At the PBEsol ΔSCF on r2SCAN geometries level, Hf_Al–V_N in wurtzite aluminium nitride (charge -2, atom: Hf with 4 N at 2.13 to 2.94 Å and 3 Al at 2.70 to 2.76 Å, part of the defect) (remark: such values missed their lab check, which had only other elements; the frozen core may make Hf's shifts 10 to 20% too large) shows a Hf 4f binding energy minus that of hafnium substituting for aluminum in charge state +1 of -3.33 eV.